Calculated properties

r2SCAN+rVV10 run on Pt(MeCp)Me3 adsorbed on a free sheet of graphene, undissociated, 0.77 molecules/nm² finished: shortest nonbonded distance from adsorbate H to surface C = 2.65 Å
scalar-relativistic r2SCAN run on isolated neutral O–F atom pair, energies in the center-of-mass system, collision at zero impact parameter, lowest state found (remark: not checked against measurements) finished: distance of closest approach (at 3000 eV) = 0.1465 Å